Computed values

* Heusler Co2MnSb: r²SCAN average Bader volume of Co 12.3 Å3, average Bader volume of Mn 10.8 Å3, average Bader volume of Sb 17.8 Å3
* Na2Mn(SO4)2·4H2O (P21/c): r2SCAN+U average spin moment ms per Mn site including the moments it induces 5 μ_B
* MoH5C9O3F3 (P1): r2SCAN+rVV10 average Bader volume of Mo 12.9 Å3, average Bader volume of H 6.1 Å3, average Bader volume of C 10.0 Å3, average Bader volume of O 19.6 Å3, average Bader volume of F 14.8 Å3
* CsLiPb2Br6 (R3): r2SCAN+rVV10 Cs 5p orbital occupancy per atom 6.0, occupied Cs 5p band centre relative to the VBM -7.34 eV, Pb 6s orbital occupancy per atom 2.0, occupied Pb 6s band centre relative to the VBM -6.72 eV, Pb 6p orbital occupancy per atom 1.4, Br 4p orbital occupancy per atom 5.5
* MgNiPtIn (F-43m): r²SCAN atomic volume 15.6 Å3/atom
* MgRhCuAu (F-43m): r²SCAN average Bader volume of Mg 5.0 Å3, average Bader volume of Rh 19.4 Å3, average Bader volume of Cu 11.7 Å3, average Bader volume of Au 21.8 Å3
* C18H16ClNO (P2_1): r2SCAN+rVV10 shifted to the HSE06 gap long-wavelength limit of the optical refractive index n∞ 1.78, high-frequency dielectric constant 3.16, 589 nm refractive index 1.83, long-wavelength Δn 0.183, birefringence (λ = 589 nm) 0.219, reciprocal dispersive power 21
* Sr4YMg5 (P4/mmm): r²SCAN D(EF) 0.84 per eV per atom
* Zr2Pd2Ag (P4/mbm): r²SCAN bare Drude plasma energy 3.66 eV, unscreened plasma energy (minimum over polarisation directions) 3.51 eV, lowest plasmon excitation energy 11.49 eV, fraction of incident sunlight absorbed by an opaque specimen 44 %, T_lum (film thickness 10 nm) 26 %, spectral extent of optical hyperbolicity 0.00 eV
* PBr5 (Pbcm): HSE calculated Eg^dir 2.87 eV, calculated SOC-corrected band gap 2.72 eV
* NiMnO2F2 (P2/c): r2SCAN+U C46 9.6 GPa
* La2PtGe6 (C2/m): r²SCAN average La Bader charge 1.50 e, average Pt Bader charge -1.12 e, average Ge Bader charge -0.31 e
* Y2CoCuAl4 (Amm2): r²SCAN CIELAB lightness L* 78, a* (CIELAB colour) 0.00, CIELAB b* 1, CIELAB chroma C* 1
* BaP2 (C2/m): HSE calculated VBM–CBM gap 0.38 eV
* K4HgNp3O12 (Im-3m): r²SCAN calculated SOC-corrected band gap 1.20 eV
* Ti3SnH (Pm-3m): r²SCAN free-carrier plasma frequency 2.13 eV, r.m.s. Fermi speed 1.65 ×10⁵ m/s, ρ0λ product 20.3 ×10⁻¹⁶ Ω m²